Calculated properties

trigonal Ti$_2$SSe$_2$Te (#164), phosphorus on the selenium site (site 1 of 2), 8.33% P substitution; PBE+D3(BJ); lattice parameter a: 3.431 angstrom; unit cell dimension c: 25.17 angstrom; average of the 3 shortest interatomic distances from the doping site: 2.382 angstrom; lattice volume change on a per-atom basis: -0.532 %
CaCrO4 (I41/amd); PBE; lattice parameter a: 7.337 angstrom; unit cell dimension c: 6.314 angstrom; theoretical density: 3.050 g/cm3; average nearest-neighbor distance ⟨d$_{NN}$⟩: 1.785 angstrom; average distance between Cr and its 4 nearest neighbours: 1.657 angstrom; vs experiment: a = 7.242, c = 6.29 Å (chromatite), density 3.12 g/cm³
ZrTiN2 (R-3m), Hf substituting for Ti, 25% Hf; PBE; lattice parameter a: 3.164 angstrom; unit cell dimension c: 30.86 angstrom; average of the 6 shortest interatomic distances from the doping site: 2.238 angstrom; lattice volume change on a per-atom basis: 2.620 %
rhombohedral Al$_2$O$_3$ (#148), fluorine on the oxygen site, substitution level 1/24; PBEsol; lattice parameter a: 4.868 angstrom; unit cell dimension c: 13.52 angstrom; average of the 4 shortest interatomic distances from the doping site: 2.135 angstrom; lattice volume change on a per-atom basis: 2.441 %
tetragonal MgCdTe$_2$ (#115), sulfur on the tellurium site, substitution level 1/16; PBE; lattice parameter a: 4.613 angstrom; unit cell dimension c: 6.488 angstrom; average of the 4 shortest interatomic distances from the doping site: 2.573 angstrom; lattice volume change on a per-atom basis: -2.259 %
monoclinic TaSnS$_2$Se$_2$ (#6), phosphorus on the sulfur site (next to 2 Sn and 1 Ta), substitution level 1/8; PBE+D3(BJ); lattice parameter a: 5.819 angstrom; unit cell dimension b: 3.574 angstrom; unit cell dimension c: 6.610 angstrom; average of the 3 shortest interatomic distances from the doping site: 2.565 angstrom; lattice volume change on a per-atom basis: -0.403 %
orthorhombic MgMn$_2$O$_4$ (#70); PBEsol; lattice parameter a: 7.964 angstrom; unit cell dimension b: 8.096 angstrom; unit cell dimension c: 9.314 angstrom
spherocobaltite (CoCO$_3$), nickel on the cobalt site, substitution level 1/8; PBE; lattice parameter a: 4.681 angstrom; unit cell dimension c: 15.00 angstrom; average of the 6 shortest interatomic distances from the doping site: 2.101 angstrom; lattice volume change on a per-atom basis: -0.425 %